Computed values

crystal, symmetry, system, functional, remark, conduction band minimum below the vacuum level [eV]
Ag2BaTe2(210) slab, No. 62, "terminated by 2 Ag over Ba, from the bulk band edges", hybrid DFT (HSE06), -, 2.91
Ba3CaRu2O9, P-3m1, "(01-12) surface, ending in half a plane of O over BaRu, from the bulk band edges", DFT (r2SCAN), -, 3.25
BaO3(100) slab, No. 41, "terminated by O over BaO, from the bulk band edges", DFT (r2SCAN), -, 0.91
CrCaO4(101) slab, No. 141, "terminated by Ca over 2 O, from the bulk band edges", hybrid DFT (HSE06), -, 3.18
Ba3S4I2(11-1) slab, No. 15, "terminated by I over S, from the bulk band edges", hybrid DFT (HSE06), -, 2.05
SnZnF6(10-14) slab, No. 148, "terminated by half a plane of F over half a plane of F and ZnSnF2, from the bulk band edges", hybrid DFT (HSE06), -, 5.69
PtCu2Er2Ba3O10(001) slab, No. 12, "terminated by half a plane of O over BaO, from the bulk band edges", DFT (r2SCAN), 4f levels left out, 3.61
Gd2OSe2(001) slab, No. 62, "terminated by Se over Gd, Gd, O, Se and Se, from the bulk band edges", DFT (r2SCAN), -, 4.15
V3BiO9(010) slab, No. 20, "terminated by 2 O over 2 V, from the bulk band edges", hybrid DFT (HSE06), -, 5.79
Sn3Ba2O8(100) slab, No. 12, "terminated by Ba over O, from the bulk band edges", DFT (r2SCAN), -, 0.38
CuC4N2H4Cl2, C2/m, "(001) surface, ending in Cl over 2 H, from the bulk band edges", r2SCAN+rVV10, -, 5.72
weberite-type NbGd3O7(110) slab, No. 63, "terminated by half a plane of O over 3 O, from the bulk band edges", hybrid DFT (HSE06), -, 3.22
Bi3O2S3(001) slab, No. 139, "terminated by S over Bi, from the bulk band edges", r2SCAN+rVV10, -, 4.22
NiCaP2O7(100) slab, No. 2, "terminated by O over O, from the bulk band edges", r2SCAN+U, -, 4.00
Cs2GeSe3, C2/m, "(20-1) surface, ending in Cs over Se, from the bulk band edges", hybrid DFT (HSE06), -, 1.17
CaZn3C4O12(10-11) slab, No. 155, "terminated by O over O and C, from the bulk band edges", DFT (r2SCAN), -, 2.07